PBE predicts that ordered ZnSe0.5Te0.5 (P3m1) has a hole effective mass (harmonic mean over directions) of 0.196 m_0, a shear modulus (VRH average) of 23.44 GPa, a Young's modulus (Voigt–Reuss–Hill average) of 60.50 GPa, a c11 of 81.09 GPa and a c12 of 34.90 GPa.